Q: What does harmonic transition-state theory on r2SCAN+rVV10//rev-vdW-DF2 give for NH3* + F* -> NH2* + HF* on Ir (100) (remark: the same calculation in rev-vdW-DF2 missed its lab check on barriers)?
A: The log10 of the backward rate constant in s⁻¹ (300 °C, per site at unit coverages) is 5.1.

Q: What does harmonic transition-state theory on RPBE//rev-vdW-DF2 give for the surface reaction CH3CH2I_ads → C2H5_ads + I_ads on Mo(110) with 2.9 × 10¹⁴ cm⁻² of preadsorbed (CH3)3CN (supercell area of 1.75 nm²)?
A: The log10 of the backward rate constant in s⁻¹ (300 °C, per site at unit coverages) is -3.3.

Task: estimate the harmonic transition-state theory on rev-vdW-DF2 result for CO(a) → C(a) + O(a) over the Al/Co-terminated CoAl(110) facet (remark: this method missed its lab check on barriers).
Answer: log10 of the backward rate constant in s⁻¹ (300 °C, per site at unit coverages) -1.4

Q: What does harmonic transition-state theory on optB88-vdW//rev-vdW-DF2 give for the reaction I2* → 2 I* on N-terminated ε-TaN(10-11) (remark: the same calculation in rev-vdW-DF2 missed its lab check on barriers; no saddle, as the path falls straight to the products; a reactant or product has no intact minimum)?
A: The log10 of the backward rate constant in s⁻¹ (300 °C, per site at unit coverages) is -25.6.

Task: estimate the harmonic transition-state theory on optB88-vdW//rev-vdW-DF2 result for Ru(tmm)(CO)3* → Ru(CO)3* + tmm* on the Ru(0001) surface (tmm: trimethylenemethane) (remark: the same calculation in rev-vdW-DF2 missed its lab check on barriers; a ligand is bound by another atom than usual; DFT didn't follow the whole path).
Answer: log10 of the backward rate constant in s⁻¹ (300 °C, per site at unit coverages) -1.2

Q: What does harmonic transition-state theory on optB88-vdW//rev-vdW-DF2 give for the cleavage of adsorbed SiH3CH3 to adsorbed SiH2CH3 plus adsorbed H on Ni/Si-terminated NiSi(111) precovered to 1.9 dmap per nm² (1.54 nm² cell, dmap: 1-dimethylamino-2-propoxide) (remark: the same calculation in rev-vdW-DF2 missed its lab check on clean surfaces' barriers; the layer rearranges into a lower form than its reference; the layer has a lower arrangement that the search missed; the saddle has no imaginary mode on a rigid slab; the barrier may be too low, as DFT didn't follow the whole path)?
A: The log10 of the backward rate constant in s⁻¹ (300 °C, per site at unit coverages) is 1.0.

Q: What does harmonic transition-state theory on RPBE//rev-vdW-DF2 give for the reaction Al(CH3CH(CH2)CH3)3* → Al(CH3CH(CH2)CH3)2* + CH3CH(CH2)CH3* on Al-terminated θ-CuAl2(001) (remark: no saddle, as the path falls straight to the products)?
A: The log10 of the backward rate constant in s⁻¹ (300 °C, per site at unit coverages) is 2.3 and the log10 of the reaction probability per collision from the gas (300 °C) is -13.9.

Q: What does harmonic transition-state theory on optB88-vdW//rev-vdW-DF2 give for the reaction Ru(cyclo[CCHCHCHCH])* → Ru* + cyclo[CCHCHCHCH]* on Ru/Si-terminated CsCl-type RuSi(110) precovered with 14.4 Si per nm² (supercell area of 0.97 nm²) (remark: the same calculation in rev-vdW-DF2 missed its lab check on clean surfaces' barriers; the surface itself rearranges; the layer rearranges into a higher form than its reference, and a lower one may exist; only an estimate, as no saddle converged)?
A: The log10 of the backward rate constant in s⁻¹ (300 °C, per site at unit coverages) is -3.4.

Q: What does harmonic transition-state theory on r2SCAN+rVV10//rev-vdW-DF2 give for the surface step SiH4* + Cl* → SiH3* + HCl* on the Si-terminated NiSi2(111) surface carrying 9.5 preadsorbed Cl per nm² (supercell area of 1.15 nm²) (remark: the same calculation in rev-vdW-DF2 missed its lab check on clean surfaces' barriers; the surface itself rearranges; the layer rearranges into a higher form than its reference, and a lower one may exist; the barrier may be too high, as the path starts above the reactants' lowest state)?
A: The log10 of the backward rate constant in s⁻¹ (300 °C, per site at unit coverages) is -10.0.

Task: estimate the harmonic transition-state theory on RPBE//rev-vdW-DF2 result for the reaction NH3* + O* → NH2* + OH* on Al-terminated NiAl(100).
Answer: log10 of the backward rate constant in s⁻¹ (300 °C, per site at unit coverages) 8.6

Task: estimate the harmonic transition-state theory on rev-vdW-DF2 result for the elementary step Al(CH3)3* → Al(CH3)2* + CH3* on Al3Sc(111) (Al/Sc termination) precovered with 4.3 N(CH3)2 per nm² (supercell area of 1.16 nm²) (remark: this method missed its lab check on clean surfaces' barriers; the saddle has no imaginary mode on a rigid slab; the layer rearranges into a higher form than its reference, and a lower one may exist; the barrier may be too low, as DFT didn't follow the whole path).
Answer: log10 of the backward rate constant in s⁻¹ (300 °C, per site at unit coverages) 1.1 and log10 of the reaction probability per collision from the gas (300 °C, if the layer doesn't block it) -10.8

Task: estimate the harmonic transition-state theory on rev-vdW-DF2 result for the surface step Mo(PF3)4* → Mo(PF3)3* + PF3* on molybdenum/silicon-terminated tetragonal MoSi2(110) (remark: this method missed its lab check on barriers; a ligand is bound by another atom than usual; an earlier saddle may be higher; no saddle was found on the path).
Answer: log10 of the backward rate constant in s⁻¹ (300 °C, per site at unit coverages) -1.1

Q: What does harmonic transition-state theory on RPBE//rev-vdW-DF2 give for the reaction Rh(Cp)* + O* → Rh(cyclo[CCHCHCHCH])* + OH* on Rh(100) (remark: an adsorbate's ring lies on the surface, and has nearly left its metal)?
A: The log10 of the backward rate constant in s⁻¹ (300 °C, per site at unit coverages) is 2.9.

Task: estimate the harmonic transition-state theory on optB88-vdW//rev-vdW-DF2 result for the reaction Mo(NH)(PF3)4* → Mo(NH)(PF3)3* + PF3* on Mo/N-terminated β-Mo2N(001) (remark: the same calculation in rev-vdW-DF2 missed its lab check on barriers; further bonds break past the saddle).
Answer: log10 of the backward rate constant in s⁻¹ (300 °C, per site at unit coverages) 7.8

Q: What does harmonic transition-state theory on RPBE//rev-vdW-DF2 give for the reaction Co(tmeda)Cl2* + Si* → Co(tmeda)Cl* + SiCl* on Si-terminated CoSi2(111) (tmeda: tetramethylethylenediamine) (remark: the barrier may be too low, as DFT didn't follow the whole path)?
A: The log10 of the backward rate constant in s⁻¹ (300 °C, per site at unit coverages) is 3.2.

Q: What does harmonic transition-state theory on r2SCAN+rVV10//rev-vdW-DF2 give for SiHCl3(ads) → SiHCl2(ads) + Cl(ads) on C54 TiSi2(111) (Si termination, N(CH3)2 precoverage 3.7 nm⁻²) (supercell area of 1.36 nm²) (remark: the same calculation in rev-vdW-DF2 missed its lab check on clean surfaces' barriers; the layer rearranges into a higher form than its reference, and a lower one may exist; the barrier may be too high, as the path starts above the reactants' lowest state; the surface itself rearranges; only an estimate, as no saddle converged)?
A: The log10 of the backward rate constant in s⁻¹ (300 °C, per site at unit coverages) is -0.2.